DFT results

With r²SCAN-L, we obtain for MgCd3Te4 [P-43m] an excess enthalpy over a mechanical mixture of F-43m CdTe and F-43m MgTe of 1.412 meV per atom.